Computed values

With HSE, we obtain for CaTeO3 in Pnma a theoretical band gap of 4.70 eV.
With r²SCAN, we obtain for hexagonal TiAgS2 in P6_3/mmc, #194 a theoretical band gap of 0.00 eV.
Calculations on Ba2YCoO5 in P21 with HSE yield a theoretical band gap of 3.35 eV.
Calculations on monoclinic K2Cs2B10O17 in C2/c, #15 with r²SCAN yield a theoretical band gap of 5.26 eV.
Calculations on triclinic C14H10O4N2 in P-1, #2 with HSE yield a theoretical band gap of 2.78 eV.
Calculations on triclinic C18H18CuN8O16 in P-1, #2 with HSE yield a theoretical band gap of 2.98 eV.
With r²SCAN, we obtain for monoclinic GaPtY2 in P2_1/m, #11 a theoretical band gap of 0.00 eV.
With r²SCAN, we obtain for Sc2ZnAl2 in C2/m a theoretical band gap of 0.00 eV.
Calculations on orthorhombic CrScZnS4 in Imma, #74 with HSE yield a theoretical band gap of 2.03 eV.
With HSE, we obtain for triclinic Re2La3O9 in P-1, #2 a theoretical band gap of 1.21 eV.
Calculations on cubic PtAsS in P2_13, #198 with r²SCAN yield a theoretical band gap of 0.00 eV.
Calculations on orthorhombic Mn2CoO6 in Cmce, #64 with HSE yield a theoretical band gap of 2.60 eV.
With r²SCAN, we obtain for monoclinic OsCaNa2O6 in P2_1/c, #14 a theoretical band gap of 1.34 eV.
Calculations on WTeCl9 in P-1 with r²SCAN+U+rVV10 yield a theoretical band gap of 1.18 eV.
With HSE, we obtain for KNaPrNbO5 in P4/nmm (remark: 4f levels left out) a theoretical band gap of 4.81 eV.
With r²SCAN, we obtain for monoclinic Ag3SrBa5 in C2/m, #12 a theoretical band gap of 0.00 eV.
Calculations on Rb(NH3)2Br in C2/c with HSE yield a theoretical band gap of 5.38 eV.
With r²SCAN+U, we obtain for monoclinic ScCoCa2O6 in P2_1/c, #14 a theoretical band gap of 0.79 eV.
With HSE, we obtain for triclinic NpCuSrO5 in P-1, #2 a theoretical band gap of 2.74 eV.
With GW (G₀W₀@r²SCAN), we obtain for tetragonal Ni2K3F7 in I4/mmm, #139 a theoretical band gap of 7.15 eV.
With r²SCAN, we obtain for NbV3Mo6 in P-1 a theoretical band gap of 0.00 eV.
With HSE, we obtain for LiIn2AsO6 in R3 a theoretical band gap of 3.74 eV.
With HSE, we obtain for tetragonal ZnErAsO in P4/nmm, #129 (remark: 4f levels left out) a theoretical band gap of 1.74 eV.
With HSE, we obtain for monoclinic C9H8Br2O3 in P2_1, #4 a theoretical band gap of 3.24 eV.
With HSE, we obtain for Na3Pm2BiSe6 in C2/m (remark: 4f levels left out) a theoretical band gap of 3.02 eV.
Calculations on monoclinic CoAgCsCl4 in P2_1/m, #11 with HSE yield a theoretical band gap of 4.06 eV.
Calculations on triclinic LiKI2Br6 in P1, #1 with r²SCAN+rVV10 yield a theoretical band gap of 0.00 eV.
Calculations on tetragonal Nb3Si2 in P4/mbm, #127 with r²SCAN yield a theoretical band gap of 0.00 eV.
With r²SCAN, we obtain for TiCo4Cu in F-43m a theoretical band gap of 0.00 eV.
Calculations on tetragonal SnTiPd2 in P4/mmm, #123 with r²SCAN yield a theoretical band gap of 0.00 eV.
With HSE, we obtain for Cu7P12S9Cl7 in P63mc a theoretical band gap of 2.69 eV.
With r²SCAN+rVV10, we obtain for cubic YAgCs2Cl6 in Fm-3m, #225 a theoretical band gap of 4.45 eV.